DFT results

Within PW91, the (11-20) rhombohedral ordered Cd₀.₅Zn₀.₅Te surface (#160) (4.5 Å thick film) is found to have a CBM depth below vacuum of 3.37 eV.
An isolated sheet of rhombohedral InTe (indium monotelluride) (#160) (N = 3 layers) was studied in PBE+D3 (remark: doubtful), where its CBM depth below vacuum equals 4.14 eV.
Within GGA-PBEsol, the (11-20) hexagonal RbPb₂AsBr₂ surface (#187) (4.3 Å thick film) is found to have a CBM depth below vacuum of 3.03 eV.
the (100) tetragonal Ga₂AlP₃ surface (#119) (7.7 Å thick film) was studied in PBEsol+D3(BJ), where its CBM depth below vacuum equals 4.24 eV.
When GaSe (phase not stated) is measured, the electron affinity is 3.35 eV. An isolated sheet of γ-gallium selenide (N = 2 layers) was studied in HSE06+D4, where its CBM depth below vacuum equals 3.63 eV.
Measurements on SnSe2 (P-3m1) find an electron affinity of 5.18 eV (n-type). A (001) slab of cubic SnSe₂ (tin diselenide) (#227) (5.5 Å thick film) was studied in PBEsol+D3(BJ), where its CBM depth below vacuum equals 4.72 eV.
Within r²SCAN, a (100) surface slab of ordered Mg₀.₈Zn₀.₂O (around 13 Å thick, {211} surface in the parent cubic setting) is found to have a CBM depth below vacuum of 3.87 eV.
Within GGA-PBE, the (11-20) surface of NaYS2 (R-3m) (8.0 Å film) is found to have a CBM depth below vacuum of 2.57 eV.